First-principles data

r2SCAN+rVV10 predicts that a C atom (bonded to 2 H, C and Al; one of 3 alike) of intact adsorbed AlEt3 on OH- and H-passivated Si(100)-2×1 (one of each per dimer, OH lining one side of the row and H the other) (coverage 0.85 per nm²) has a bond length C-H of 1.10 Å, a bond length C-C of 1.54 Å, a bond length C-Al of 1.99 Å and a height above the adsorbate-free surface's top heavy atom of 1.0 Å.
r2SCAN predicts that an O atom (bonded to 4 In at 2.09 to 2.39 Å) in amorphous InGaZnO4 quenched at 3 K/ps (defect-free, quenched sample 3) (remark: such values missed their lab check; a learned potential made the glass) has a quadrupole coupling C_Q of ¹⁷O of 2.43 MHz and a field-gradient asymmetry η of 0.69.
HSE06-D3(BJ)//r2SCAN+rVV10 with a ωB97M-V cluster correction gives the reaction O-H* + MoCl5 → O-MoCl4* + HCl (first ligand exchange) on α-cristobalite SiO2(101) with 4.9 single silanols per nm² (1.63 nm² cell) (remark: not checked against measurements) an adsorption energy before reaction (negative if bound) of -1.06 eV, a reaction energy (from the separated reactants to the separated products) of -0.84 eV, a reaction energy (from the separated reactants to the adsorbed products, before desorption) of -1.11 eV and a desorption energy of the gaseous product of 0.28 eV.
ωB97M-V//ωB97X-D3(BJ) gives the fragmentation of gaseous WCl5⁺ to WCl4⁺ and a neutral Cl atom (remark: not checked against measurements) a dissociation energy at 0 K of 2.08 eV.
HSE06 predicts that As on O's site in monoclinic HfO2 (space group P21/c) (charge 0, spin 1/2, on the O site with 3 Hf at a mean 2.08 Å, about C1 symmetry, nucleus: O with 4 Hf at 2.16 to 2.24 Å, 2.79 Å from the atom with the most spin) (remark: this charge is never the stable one) has a net p spin on the atom (in its PAW sphere) of 0.049 electrons.
r2SCAN-D4/SMD//B3LYP-D4 with no outer waters gives the displacement of 2 H2O from aqueous [Fe(H2O)6]³⁺ by one C3H6NO3⁻ anion to form [Fe(C3H6NO3)(H2O)4]²⁺ (ligand, in any protonation state: L-serinate) (remark: the same calculation in ωB97M-V/SMD missed its lab check; the method's mean absolute error on like measurements is 8.8 log units) a log10 of the binding constant at 25 °C of 28.5.
r2SCAN+rVV10 gives perovskite SrTiO3:Ba (4 Ba_Sr per 8 f.u.) (one quasi-random cell, (111) film at +2% biaxial strain, space group Cc, pseudocubic axes a ≤ b ≤ c) (remark: this method missed its lab check; for one orientation of the dopants; the cell is polar, so this may be a frozen ferroelectric's response; r2SCAN+rVV10 missed a lab check of how strain shifts anatase's soft mode; omits the quantum motion that keeps real SrTiO3 non-polar) a soft-mode frequency along a of 150 cm-1, a soft-mode frequency along b of 139 cm-1, a soft-mode frequency along c of 139 cm-1, a soft-mode share of the ionic permittivity along a of 0.16, a soft-mode share of the ionic permittivity along b of 0.21 and a soft-mode share of the ionic permittivity along c of 0.21.
rev-vdW-DF2 gives the band of the bend of OH bonded to two Al (the 2nd highest in wavenumber of 3 such; one mode per cell) at the reacting site before the step O-H* + MoOCl4 → O-MoOCl3* + HCl on hydroxylated α-Al2O3(0001), with 15.3 bridging OH per nm² (1.4 nm² cell) (remark: such values missed their lab check in r2SCAN+rVV10; less sure, as it couples to atoms that were held) a harmonic wavenumber of 790 cm-1.
rev-vdW-DF2 gives the reaction AlH3F* → AlH2F* + H* on Ru(0001) a Al-H distance in the transition state (breaking bond) of 2.49 Å, a magnitude of the transition state's imaginary frequency (rigid slab) of 415 cm-1, a net Bader charge on the adsorbate in the transition state of 0.35 e and a zero-point correction to the forward barrier of -0.06 eV.
ωB97M-V/SMD//B3LYP-D4 predicts that the scission of the Si-N bond of Si(NHSiH3)(NH2)2-NHSiH3 (a Si3N4 model cluster) by HF2⁻ in aqueous solution (3 further explicit waters, etchant at 1 mol/L, associative path) (remark: this method missed its lab check; the change with temperature is unreliable; probably overstates the barrier, as another protonated group would leave first; ωB97M-V's Si-N barriers are far below those from measured etch rates) has a Gibbs energy barrier at 80 °C (largest rise from the reactants or any minimum reached first) of 66.3 kJ/mol and a log10 of the Eyring rate per bond in s⁻¹ (80 °C, 1 mol/L of etchant) of 3.1.
RPBE//rev-vdW-DF2 gives the surface reaction WOCl4(ads) + BH2(ads) → WOCl3(ads) + BH2Cl(ads) on W(110) (remark: this method puts whole depositions too far uphill) a reaction energy (each species adsorbed separately) of -0.67 eV.
rev-vdW-DF2 predicts that MoCl(ad) + H(ad) → Mo(ad) + HCl(ad) on Mo(321) (remark: this method missed its lab check; probably too high; only an estimate, as no saddle converged; the top lies below the separated reactants or products) has an activation barrier from the separately adsorbed reactants of 2.34 eV.
HSE06+D3(BJ)//r2SCAN+rVV10 gives a single Ir adatom on monolayer WS2 (unreacted with the surface) (remark: the same calculation in r2SCAN+rVV10 missed its lab check) a binding energy against the free atom (positive if bound) of 2.74 eV.
r2SCAN predicts that an In atom (neighbours O at 2.13, 2.14, 2.15, 2.21, 2.23 and 2.40 Å; nearest metal Zn at 3.01 Å; 3.5 Å from the defect) at an O vacancy (charge +1; the missing O was bonded to 3 In; nearest metals In at 1.9 Å, In at 2.1 Å, In at 2.7 Å, Zn at 3.0 Å and Zn at 3.3 Å) in amorphous oxide of In and Zn in the atomic ratio 1:1 (remark: not checked against measurements; a learned potential made the glass; this method's Ga and In couplings were 30 to 70% too small in two measured radicals; the isotropic part lacks core polarization; this form is never the stable one in HSE06) has an isotropic ¹¹⁵In hyperfine coupling of -24.4 MHz, a principal ¹¹⁵In hyperfine value (smallest in size) of -24.2 MHz, a principal ¹¹⁵In hyperfine value (middle in size) of -24.5 MHz and a principal ¹¹⁵In hyperfine value (largest in size) of -24.6 MHz.
r2SCAN predicts that an interstitial O atom (O(i)) in beta-Si3N4 (net spin 0 μB at charge 0 and 1 μB at charge -1) (remark: one charge is never the lowest (negative U); such values missed their lab check) has an effective phonon energy (charge 0, along the 0/-1 configuration coordinate) of 86 meV and an effective phonon energy (charge -1, along the 0/-1 configuration coordinate) of 55 meV.
RPBE//rev-vdW-DF2 predicts that the elementary step SiBrI3* + * → SiI3* + Br* on tetragonal WSi2(112) with Si termination (remark: an adsorbate has partly split; the barrier may be far too high, as the path may not begin at the reactant's lowest pose; the saddle is mainly another motion than the bond's breaking; further bonds break past the saddle) has an activation barrier from the adsorbed reactant of 0.86 eV.
ωB97M-V//ωB97X-D3(BJ) gives the Ga(OH)2⁻ + Cl dissociation channel of isolated GaCl(OH)2⁻ (remark: not checked against measurements) a dissociation energy at 0 K of 3.24 eV.
rev-vdW-DF2 predicts that loss of one Cl atom from adsorbed Al(CH3)2Cl2 to the surface, forming Al(CH3)2Cl* and Cl*, on Al-terminated Al3Ta(110) (remark: this method puts whole depositions too far uphill) has a reaction energy (each species adsorbed separately) of -0.22 eV.
rev-vdW-DF2 predicts that H loss from cyclo[CH2CH2CH2CH2CH2CH2CHCH]* to the surface, giving cyclo[CH2CH2CH2CHCH2CH2CHCH]* + H*, on Rh(111) (remark: this method missed its lab check) has an activation barrier from the adsorbed reactant of 0.84 eV and an energy of the transition state relative to the gas-phase reactant of -0.85 eV.